Simulation summary

We ran ωB97M-V/SMD//B3LYP-D4 on the first intermediate in the aqueous cleavage of the Si-O bond of Si(OH)3-OTi(OH)3 (a cluster model of a silicate of Ti) by HF with H3O⁺ (3 further explicit waters, etchant at 1 mol/L, its parts already together, associative path; at this point: adduct) and found that its Wiberg index of the scissile Si–O bond to the leaving group is 0.53, its IAO charge on the central Si atom is 1.92 e, its partial charge on the leaving oxygen from intrinsic atomic orbital analysis is -0.74 e and its WBI(Si–F, new bond) is 0.49. We ran ωB97M-V/SMD//B3LYP-D4 on the first transition state in the aqueous cleavage of the Si-O bond of Si(OSiH3)F2-OSiH3 (a cluster model of SiO2) by water (helped by F⁻) (3 further explicit waters, etchant at 1 mol/L, associative path; at this point: Si-O forms) and found that its Wiberg index of the scissile Si–O bond to the leaving group is 0.74, its IAO charge on the central Si atom is 2.01 e, its partial charge on the leaving oxygen from intrinsic atomic orbital analysis is -1.01 e and its WBI(Si–O, forming) is 0.20. When the first intermediate in the aqueous cleavage of the Si-O bond of SiF3-OB(OH)3⁻ (a cluster model of borosilicate glass) by HF (3 further explicit waters, etchant at 1 mol/L, associative path; at this point: adduct) is calculated with ωB97M-V/SMD//B3LYP-D4, the Wiberg index of the scissile Si–O bond to the leaving group is 0.74, the IAO charge on the central Si atom is 2.04 e and the partial charge on the leaving oxygen from intrinsic atomic orbital analysis is -0.91 e. When the third intermediate in the aqueous cleavage of the Si-O bond of Si(OH)3-OGe(OH)3 (a cluster model of SiGe's oxide) by water (3 further explicit waters, in pure water, associative path; at this point: adduct) is calculated with ωB97M-V/SMD//B3LYP-D4, the Wiberg index of the scissile Si–O bond to the leaving group is 0.36, the IAO charge on the central Si atom is 1.88 e and the partial charge on the leaving oxygen from intrinsic atomic orbital analysis is -0.80 e.